Calculated properties

| crystal | case | method | remark | E^f (q = 0) [eV] |
|---|---|---|---|---|
| one excess H2O in molecular or dissociated (2 OH) form in a-InGaZnO4 with its density lowered to 4.75 g/cm³ | at a site beside a void where it rests at charge 0 as two hydroxyls, with O bonded to Zn at 2.08 Å, Zn at 2.13 Å, Zn at 2.16 Å, and O bonded to Zn at 1.99 Å, In at 2.12 Å, Fermi level at the conduction band minimum, against water vapour | hybrid DFT (HSE06) | a learned potential made the glass; not checked against measurements, and a related check on crystals missed; without dispersion; one site in one model | -2.33 |